According to B3LYP, LaOs₂ (#194) has a spin moment at the Os site of 0.00 μ_B.
At the PBE+D3 level, ScOs2 (P63/mmc) shows a spin moment at the Os site of 0.00 μ_B.